## Mg2Pt3O8 (space group R-3m)
DD-r2SCANH with spin-orbit coupling results
DD-r2SCANH minimum direct gap minus fundamental gap: 0.01 eV

## ScAlO<sub>3</sub> (space group #161)
DD-r2SCANH results
DD-r2SCANH minimum direct gap minus fundamental gap: 0.16 eV